Calculated properties

DFT-r2SCAN predicts that Zr3HfO8 in No. 121 ((100) plane strained biaxially by +1.5%) has a median energy of the optical transitions of 8.704 eV, an energy relative to the unstrained cell of 5.853 meV/atom and a mean in-plane stress, positive in tension of 5.717 GPa.
rVV10 predicts that NbW2S5Te in No. 156 has an elastic constant C33 of 57.83 GPa, an elastic constant C44 of 12.24 GPa and a Poisson's ratio (Hill average) of 0.257.
HLE17 predicts that SbNO in No. 24 (ε_[001] = -4.5%, uniaxial) has a hole mass (harmonic mean over directions) of 4.311 m_e.
DFT-PBEsol predicts that aluminum tantalate in No. 63 has a formation energy of -2.77 eV/atom.
DFT-HSE06 gives Y4PbCaO8 in No. 216 a calculated band gap of 4.21 eV.
MACE-MPA-0 (machine-learned potential) gives Sr2Rh4NiSb3 in P-4m2 a lowest optical phonon at the zone centre (negative if imaginary) of 50.97 cm⁻¹.
DFT-HSE06 gives Sc3AsSeS in No. 44 ((001) plane strained biaxially by -1.5%, remaining dimensions unchanged) a density of states within about 0.2 eV of the Fermi level of 0.343 states/eV per atom.
DFT-PBEsol predicts that InSnP in I4mm has a volume of 22.2 Å³/atom.
In the lab, unstrained CuWO4 (P-1) shows a band gap of 2.3 eV. DFT-r2SCAN predicts that triclinic copper tungstate ((001) plane strained biaxially by +2.4%, remaining dimensions unchanged) has a calculated band gap of 0.00 eV.
DFT-r2SCAN gives iron(II) sulfide in No. 187 (constrained to the TiS lattice) (remark: doubtful) a shear modulus (Hill average) of 43.24 GPa, a Young's modulus (Hill average) of 112.7 GPa, an elastic constant C11 of 151.1 GPa, an elastic constant C12 of 52.21 GPa, an elastic constant C13 of 60.50 GPa and an elastic constant C33 of 227.9 GPa.
DFT-PBEsol gives Hg2ZnSb2 in P3m1 (-1% biaxial strain in the (0001) plane) a volume of 24.8 Å³/atom.
SCAN+rVV10 predicts that WCo in Pmma has a density of states within about 0.4 eV of the Fermi level of 0.803 states/eV per atom.
TPSS predicts that rubidium calcium hydride in No. 221 ((001) plane strained biaxially by +1.6%) has a mean electron effective mass of 0.52 m_e.
WC gives Ir3Co in I4/mmm (+2% uniaxial strain along [001]) a density of states within about 0.2 eV of the Fermi level of 1.204 states/eV per atom, a mean Fermi velocity of 4.335 10⁵ m/s, a spin polarisation near the Fermi level of -0.26 % and a largest spin moment on one atom of 0.937 μB.
DFT-r2SCAN gives Ruddlesden–Popper Nb2SrLi2O7 in No. 139 ((001) plane strained biaxially by +0.5%) an energy relative to the unstrained cell of 0.584 meV/atom and a mean in-plane stress, positive in tension of 1.744 GPa.
DFT-HSE06 predicts that MoSrS4 in No. 141 ((001) plane strained biaxially by +1.5%) has a volume of 30.0 Å³/atom.
DFT-r2SCAN gives Mn2YB6 in No. 71 a reflectance at 589 nm of 51.76 %, a refractive index at 589 nm of 2.982, an extinction coefficient at 589 nm of 2.978, a refractive index at 193 nm of 2.061 and an extinction coefficient at 193 nm of 1.949.
HSE06@PBE gives a 2D sheet of HgSnSe2 a calculated smallest direct gap of 0.927 eV.
DFT-PBEsol gives Co2MnGe in No. 225 ((001) plane strained biaxially by +3%) an orbital moment of the most magnetic element of 0.015 μB, an energy relative to the unstrained cell of 16.46 meV/atom and a mean in-plane stress, positive in tension of 7.807 GPa.
B3LYP gives GaInSc2O6 in No. 148 (R-3 chemical order, 33% hetero-pairs) (remark: doubtful: it includes the strain energy of another functional's geometry) an energy relative to the R-3 order with 67% unlike pairs of -22.94 meV/atom.
DFT-r2SCAN predicts that HfTi3N2 in P4mm (+2.25% uniaxial strain along [001]) has a volume of 13.2 Å³/atom.
Experimentally, unstrained ZnS (sphalerite, F-43m) has a band gap of 3.6 eV (at Γ). DFT-HSE06 predicts that zinc sulfide in No. 160 (constrained to the ZnSe lattice) has a calculated smallest direct gap of 2.623 eV.
PET-OMat-S (machine-learned potential) predicts that CuCo3V2 in No. 38 (remark: without LO-TO splitting) has a highest zone-center phonon frequency of 301 cm-1.
DFT (LDA) predicts that α-silver aluminate (ε_[11-20] = -1.5%, uniaxial) has a mean electron effective mass of 0.51 m_e.
DFT-HSE06 gives rhombohedral perovskite potassium niobate ((11-20) plane strained biaxially by -3%) a calculated smallest direct gap of 4.441 eV, a hole mass (harmonic mean over directions) of 1.417 m_e, an energy relative to the unstrained cell of 19.43 meV/atom and a mean in-plane stress, positive in tension of -8.971 GPa.
DFT-r2SCAN gives HgSn2Pb3Se6 in No. 12 a lowest optical phonon at the zone centre (negative if imaginary) of -34.76 cm⁻¹.
MACE-MPA-0 (machine-learned potential) gives Ta3B2 in No. 127 (ε_[100] = +0.5%, uniaxial) a volume of 12.7 Å³/atom.
In experiments on unstrained CuInS2 (chalcopyrite, I-42d), the refractive index is 2.6. DFT-r2SCAN predicts that chalcopyrite copper indium sulfide in No. 122 (ε_[100] = +3%, uniaxial) has an onset of strong absorption (10 per μm) of 1.926 eV, a reflectance at 589 nm of 29.69 %, a refractive index at 589 nm of 3.171, an extinction coefficient at 589 nm of 0.802, a refractive index at 193 nm of 2.304 and an extinction coefficient at 193 nm of 1.810.
GLLB-SC gives Sr4TeSe3 in No. 123 a calculated band gap of 3.87 eV.
DFT-HSE06 predicts that GaMn2Nb in No. 225 (collinear AFM, moments changing sign from one (110) plane to the next) has a density of states within about 0.4 eV of the Fermi level of 0.374 states/eV per atom, a largest spin moment on one atom of 3.886 μB and an energy relative to the ferromagnetic start of 284.9 meV per Mn atom.
DFT-PBEsol gives CoOs3V4 in No. 123 a volume of 12.9 Å³/atom.
DFT (LDA) predicts that Rn in Fm-3m (started as fcc) has a volume of 54.8 Å³/atom.